Computed values

At the r2SCAN+D3(BJ) level, an ultrathin sheet of magnesium vanadium iodide Mg2VI6 in C2/m (1 ML) shows a mean electron mass of 1.56 m_e.

At the PBEsol level, the cesium rubidium gold phosphide CsRbAuP in Ama2 shows a mean electron mass of 0.43 m_e.

At the PBEsol level, Ga4NAs2Sb in I-42m (remark: doubtful: the gap is so narrow that the bands may be inverted) shows a mean electron mass of 0.03 m_e.

At the r2SCAN level, AsAuCuK4P in Cm shows a mean electron mass of 0.37 m_e.